Calculated properties

MoWRe2S4Te4 (Cm, no. 8) by HSE06+D3(BJ) => calculated electronic band gap 0.00 eV
Ti4Co7Ge6 (Im-3m, no. 229), iridium substitutional on germanium, 1 in 12 by r²SCAN => average DOS within approximately ±0.4 eV of the Fermi level 0.583 states/eV per atom